First-principles data

Formula	System	Functional	Remark	E_a (from the adsorbed state) [eV]	Relative TS energy (separated reactants = 0) [eV]	Overall reaction barrier, taken as the greatest climb from any state to a later one on the energy profile including desorption [eV]
low-quartz SiO2 (0001) surface capped with F at 9.7 atoms per nm²	etch step (*O)SiF3 + CH3F(g) → *OCH3 + SiF4(g) (CH3F breaking the last Si-O back bond; once the site has reacted with 1 HF), supercell cross-section 1.44 nm²	HSE06-D3(BJ)//r²SCAN+rVV10	r2SCAN+rVV10 missed its lab check on barriers; a barrierless path may exist; a higher saddle may lie on the way; other bonds change too; the saddle covers only a later part of the step	3.42	3.21	3.42